Calculated properties

With WC, we obtain for RuRh7Pt4 in P-3m1 a D(E) averaged from about 0.4 eV below to about 0.4 eV above EF of 1.452 states/eV per atom.
With r2SCAN+SOC, we obtain for a N(S) center (site 2 of 3) in Ag2GeSbS4 in Pmn21 (1 in 16) (remark: doubtful: it includes the strain energy of another functional's geometry) a substitution energy of 1.20 eV.